Calculated properties

formula  space group  system  functional  remark  result
CaMg2Pd9  P4/mmm  Au substituting for Pd (site 3 of 4), 1 in 18  AM05  doubtful: it includes the strain energy of another functional's geometry  ΔE_sub -0.21 eV
Cu2TlAlSe4  I-4, no. 82  tin-on-aluminum substitution, 1 of 4 replaced  optB86b-vdW  doubtful: it includes the strain energy of another functional's geometry  ΔE_sub 1.60 eV
GeSe2  I-42d, no. 122  lithium-on-germanium substitution, 1 of 10 replaced  PBEsol  doubtful  ΔE_sub 1.37 eV
Sc2Pd2Sn  P4/mbm, no. 127  -  MS0  -  ΔEf -0.99 eV per atom
Pd3Cd4  Immm, no. 71  -  PBEsol  -  DOS within ~0.4 eV of EF 0.297 states/eV per atom
PtPd2Te6  -  (11-20)-cut slab, t_film ≈ 10 Å, surface ∥ parent {10-10}_hex  r2SCAN  -  work function Φ 4.88 eV
Ge2Si(100) surface  C2, no. 5  hydrogen-terminated film, 8.3 Å thick  SG4  -  computed band gap 1.55 eV
CuGeO3  -  sheet  r2SCAN+rVV10  -  maximum atom-resolved spin moment 0.689 μ_B
K2PdCdHgCl8  Cm  -  HSE06  -  average distance from Hg to its 2 nearest neighbors 2.347 Å; average distance from Cd to its 2 nearest neighbors 2.411 Å
CaRhBi(100) surface  Pnma, no. 62  3.6 Å thick layer  HSE06  doubtful: this k-mesh is coarse for a metal  electron affinity (EA) 3.23 eV
CaMg4Ag2  P42/mnm  (001) surface, 4.5 Å film  HSE06  doubtful: the k-mesh, or the interpolation on it, may be too coarse  work function Φ 3.60 eV
Pb3ZnSTe3  Amm2, no. 38  -  WC  -  atomic volume 30.7 Å³ per atom